DFT results

compound	symmetry	case	theory	remark	energy of formation [eV]
TcK3C4N4O2	P-1, No. 2	neutral Va_K (4-fold site), pure-element reservoirs, 28-atom supercell	r2SCAN+D3(BJ)	-	5.15
Y3PdNiCuAl3	P3	neutral Ni interstitial, 27-atom cell, from the pure elements	vdW-DF-cx	doubtful: it includes the strain energy of another functional's geometry	0.98
TaZr2Se6	-	neutral Va_Zr in a sheet, pure-element reservoirs, 36-atom supercell	LDA	doubtful: it includes the strain energy of another functional's geometry	4.39
Al16Rh7Ti6	Fm-3m, No. 225	neutral Mg_i, pure-element reservoirs, 29-atom supercell	PET-OMat-S (machine-learned potential)	-	-0.02
AlRhRuSi	F-43m, No. 216	neutral Ru_Al, pure-element reservoirs, 32-atom supercell	r²SCAN	-	3.48
ordered In0.25Ga0.75S	R3m, No. 160	neutral Va_S (site 1 of 4), pure-element reservoirs, 32-atom supercell	rVV10	-	3.10
Fe4RhPd4	I4/mmm	neutral Pd vacancy, 27-atom cell, from the pure elements	MACE-MPA-0 (machine-learned potential)	-	1.69
As2SSe2	R-3m	neutral Li interstitial, 35-atom cell, from the pure elements	r2SCAN+D3(BJ)	-	-1.00
AlGaInP3	P21, No. 4	neutral P_Ga, pure-element reservoirs, 24-atom supercell	r2SCAN+D4	-	2.92
FeOsBaO6	P312, No. 149	neutral Ar_i, pure-element reservoirs, 27-atom supercell	GGA-PBEsol	doubtful	2.69
ordered Sn0.5Ge0.25Si0.25	P63mc, No. 186	neutral Si_Sn (next to 1 Si and 3 Sn), pure-element reservoirs, 32-atom supercell	GGA-PBEsol	-	-0.09
WFeO4Cl	P4/nmm, No. 129	neutral Cl_i, pure-element reservoirs, 28-atom supercell	optB88-vdW	not the ground state; doubtful: it includes the strain energy of another functional's geometry	1.42
CdZn2Te3	Cmc21, No. 36	neutral H_i, pure-element reservoirs, 36-atom supercell	r2SCAN+D3(BJ)	doubtful: it includes the strain energy of another functional's geometry	1.97
ScNaAs2O7	C2, No. 5	neutral Va_O (site 2 of 4), pure-element reservoirs, 33-atom supercell	GGA-PBEsol	-	2.33
Pb5Sn3S8	Pmm2	neutral S vacancy (site 2 of 6), 32-atom cell, from the pure elements	r²SCAN	-	1.94
TiMo3S6Te2	P1	neutral Te interstitial, 24-atom cell, from the pure elements	HSE06+D3(BJ)	doubtful: it includes the strain energy of another functional's geometry	2.09
W4NbTa2	Cm, No. 8	neutral Nb_Ta (14-fold site), pure-element reservoirs, 28-atom supercell	GGA-PBEsol	-	0.02
Al2In2N3P	Pm, No. 6	neutral Va_P, pure-element reservoirs, 32-atom supercell	PET-OMAD-S (machine-learned potential)	-	-1.27
Ta2Pt9Ni	P4/mmm	neutral Ta-on-Pt antisite (site 1 of 4), 24-atom cell, from the pure elements	r²SCAN	-	-1.14
In4AuPd	P4/mmm, No. 123	neutral Au_Pd, pure-element reservoirs, 24-atom supercell	LDA	doubtful: it includes the strain energy of another functional's geometry	0.51
SrPb2SnTe4	P4/mmm	neutral Sr vacancy, 32-atom cell, from the pure elements	r²SCAN	-	5.18
Pb7MgSe8	P-1, No. 2	neutral Va_Se (site 2 of 4), pure-element reservoirs, 32-atom supercell	GGA-PBEsol	-	2.23
SnTiS3Se	-	neutral Va_Ti in a sheet, pure-element reservoirs, 36-atom supercell	optB88-vdW	doubtful: it includes the strain energy of another functional's geometry	4.45
Sn3Rh4Sb	Pm, No. 6	neutral Va_Sb, pure-element reservoirs, 32-atom supercell	r²SCAN	-	3.68